With GGA-PBEsol, we obtain for Pb2CdSeS2 in C2/c (remark: doubtful: it relaxed to a cell whose proportions differ from the given one's by over 8%) an E_f of -0.5 eV/atom.
Calculations on Pd5GaSe in P4/mmm with r2SCAN meta-GGA yield an E_f of -0.4 eV/atom.
With vdW-DF-cx, we obtain for In2Al5As6Sb in R3m (remark: doubtful: it includes the strain energy of another functional's geometry) an E_f of -0.3 eV/atom.
With DFT-LDA, we obtain for Sn2Ge3Si3 in Cm an E_f of 0.1 eV/atom.
With vdW-DF-C09, we obtain for YIrAl in P6̄2m an E_f of -0.9 eV/atom.
With r²SCAN+D4, we obtain for LaAuO in P4/nmm an E_f of -2.4 eV/atom.
With RPA@r²SCAN, we obtain for W₂B₃ in Imm2 an E_f of -0.3 eV/atom.
Calculations on LaAu₂ZnGa in I4̄m2 with HSE06 hybrid DFT (remark: doubtful: it includes the strain energy of another functional's geometry) yield an E_f of -0.6 eV/atom.